Simulation summary

Task: estimate the r2SCAN result for As on Ga's site in wurtzite GaN in P63mc (net spin 1 μB at charge +1 and 0 μB at charge 0) (remark: one charge is never the lowest (negative U)).
Answer: mass-weighted displacement ΔQ between charge states +1 and 0 3.58 amu^½ Å and largest atom displacement on changing charge state, +1/0 0.64 Å

Task: estimate the HSE06 result for an Ag_Ga center in InGaZnO4 in P2/m (with its cations ordered, net spin 1 μB at charge -1 and 0 μB at charge -2).
Answer: mass-weighted displacement ΔQ between charge states -1 and -2 3.49 amu^½ Å and largest atom displacement on changing charge state, -1/-2 0.37 Å

Q: What does r2SCAN give for N on O's site in monoclinic HfO2 in P21/c (on the O site with 3 Hf neighbours at a mean 2.08 Å, net spin 0 μB at charge +3 and 1 μB at charge +2, in a metastable form at charge +3) (remark: one charge is never the lowest (negative U); a lower electronic state was found; one charge would lose its carrier to a band)?
A: The mass-weighted displacement ΔQ between charge states +3 and +2 is 2.61 amu^½ Å and the largest atom displacement on changing charge state, +3/+2 is 0.20 Å.

Task: estimate the HISS result for a Co_Al center in zinc blende AlAs in F-43m (net spin 2 μB at charge 0 and 3 μB at charge -1).
Answer: mass-weighted displacement ΔQ between charge states 0 and -1 1.55 amu^½ Å and largest atom displacement on changing charge state, 0/-1 0.08 Å

Q: What does HISS give for interstitial Ir in diamond cubic Si in Fd-3m (net spin 1 μB at charge 0 and 0 μB at charge -1)?
A: The mass-weighted displacement ΔQ between charge states 0 and -1 is 3.87 amu^½ Å and the largest atom displacement on changing charge state, 0/-1 is 0.25 Å.

Task: estimate the r2SCAN result for a Pd_Si center in β-Si3N4 in P63/m (net spin 1 μB at charge +1 and 2 μB at charge 0) (remark: the spin is unsure).
Answer: mass-weighted displacement ΔQ between charge states +1 and 0 1.87 amu^½ Å and largest atom displacement on changing charge state, +1/0 0.17 Å

Q: What does HISS give for a vacancy of La in hexagonal La2O3 in P-3m1 (net spin 1 μB at charge -2 and 0 μB at charge -3) (remark: one charge is never the lowest (negative U))?
A: The mass-weighted displacement ΔQ between charge states -2 and -3 is 3.95 amu^½ Å and the largest atom displacement on changing charge state, -2/-3 is 0.24 Å.

Q: What does HSE06 give for a Nb_Ge center in diamond-cubic Ge in Fd-3m (net spin 1 μB at charge 0 and 2 μB at charge -1)?
A: The mass-weighted displacement ΔQ between charge states 0 and -1 is 1.07 amu^½ Å and the largest atom displacement on changing charge state, 0/-1 is 0.03 Å.

Task: estimate the r2SCAN result for an Au_i center in alpha-Al2O3 (net spin 0 μB at charge +3 and 1 μB at charge +2, in a metastable form at charge +2) (remark: the same atoms are lower as another defect).
Answer: mass-weighted displacement ΔQ between charge states +3 and +2 1.82 amu^½ Å and largest atom displacement on changing charge state, +3/+2 0.17 Å

Q: What does HSE06 give for interstitial H near the a-HfO2/a-InGa3Zn2O8 interface (0.2 Å into the amorphous InGa3Zn2O8 from interface 1, bonded to 1 O at charge +1, bonded to 1 Hf + 1 Zn at charge -1) (remark: one site in one model; one charge is only metastable; this method missed its lab check; includes rebonding)?
A: The mass-weighted displacement ΔQ between charge states +1 and -1 is 17.7 amu^½ Å.

Q: What does DD-r2SCAN give for Ti_Si–V_C in 4H-SiC (on the hexagonal site of C and the quasi-cubic site of Si, net spin 0 μB at charge +2 and 1 μB at charge +1)?
A: The mass-weighted displacement ΔQ between charge states +2 and +1 is 1.35 amu^½ Å and the largest atom displacement on changing charge state, +2/+1 is 0.14 Å.

Task: estimate the DD-r2SCAN result for a Cr_In center in bixbyite In2O3 (on the In site with 6 O neighbours at a mean 2.18 Å, net spin 2 μB at charge +1 and 3 μB at charge 0, in a metastable form at charge +1).
Answer: mass-weighted displacement ΔQ between charge states +1 and 0 1.52 amu^½ Å and largest atom displacement on changing charge state, +1/0 0.14 Å

Q: What does HISS give for a Ni_i center in zinc blende GaAs (net spin 1 μB at charge +1 and 0 μB at charge 0, in a metastable form at charge 0)?
A: The mass-weighted displacement ΔQ between charge states +1 and 0 is 10.50 amu^½ Å and the largest atom displacement on changing charge state, +1/0 is 1.32 Å.

Q: What does HSE06 give for Os on C's site in C in Fd-3m (net spin 0 μB at charge 0 and 1 μB at charge -1)?
A: The mass-weighted displacement ΔQ between charge states 0 and -1 is 1.98 amu^½ Å and the largest atom displacement on changing charge state, 0/-1 is 0.13 Å.

Task: estimate the r2SCAN result for a Co_Hf center in ordered Hf0.5Zr0.5O2 in Pc (net spin 5 μB at charge 0 and 4 μB at charge -1) (remark: the same atoms are lower as another defect; the spin is unsure).
Answer: mass-weighted displacement ΔQ between charge states 0 and -1 1.53 amu^½ Å and largest atom displacement on changing charge state, 0/-1 0.11 Å

Q: What does HSE06 give for a H_i center in zircon-type HfSiO4 (net spin 1 μB at charge 0 and 0 μB at charge -1) (remark: one charge is never the lowest (negative U))?
A: The mass-weighted displacement ΔQ between charge states 0 and -1 is 2.91 amu^½ Å and the largest atom displacement on changing charge state, 0/-1 is 0.67 Å.

Q: What does r2SCAN give for F on O's site in alpha-quartz SiO2 in P3221 (net spin 0 μB at charge +1 and 1 μB at charge 0) (remark: one charge is never the lowest (negative U))?
A: The mass-weighted displacement ΔQ between charge states +1 and 0 is 6.20 amu^½ Å and the largest atom displacement on changing charge state, +1/0 is 0.93 Å.

Task: estimate the HSE06 result for vacant O site near the junction of Al2O3 with the (001) surface of Si (6.7 Å into the amorphous Al2O3 from interface 1, the upper (001) face of Si against Al2O3, at a site bonded to 3 Al) (remark: one site in one model; a metastable level; includes a wider rearrangement of the stack; not converged with the cell's size; this method missed its lab check; includes rebonding).
Answer: mass-weighted displacement ΔQ between charge states +1 and 0 7.0 amu^½ Å

Q: What does DD-r2SCAN give for Li on Ga's site in beta-Ga2O3 in C2/m (on the Ga site with 4 O neighbours at a mean 1.84 Å, net spin 1 μB at charge -1 and 0 μB at charge -2, in a metastable form at charge -2)?
A: The mass-weighted displacement ΔQ between charge states -1 and -2 is 2.49 amu^½ Å and the largest atom displacement on changing charge state, -1/-2 is 0.21 Å.

Task: estimate the HSE06 result for vacant O site near the junction of HfSiO4 with the (001) surface of Si (0.4 Å into the amorphous HfSiO4 from interface 1, the upper (001) face of Si against HfSiO4, at a site bonded to 1 Hf + 1 Si) (remark: one site in one model; one charge is only metastable; a lower structure may be missing; this method missed its lab check; includes rebonding).
Answer: mass-weighted displacement ΔQ between charge states +2 and 0 14.4 amu^½ Å

Q: What does HSE06 give for interstitial H near the a-HfO2/a-InGaZn4O7 interface (2.7 Å into the amorphous HfO2 from interface 1, bonded to 1 O at charge +1, bonded to 1 Ga + 1 Zn at charge -1) (remark: one site in one model; one charge is only metastable; its depth differs with its charge; this method missed its lab check; includes rebonding)?
A: The mass-weighted displacement ΔQ between charge states +1 and -1 is 14.3 amu^½ Å.

Task: estimate the HSE06 result for an O vacancy near the SiO2/strained-Si0.75Ge0.25(001) interface, strain set by Si (2.7 Å into the amorphous SiO2 from interface 1, at a site bonded to 2 Si) (remark: one site in one model; one charge is only metastable; not converged with the cell's size; this method missed its lab check).
Answer: mass-weighted displacement ΔQ between charge states +2 and +1 4.1 amu^½ Å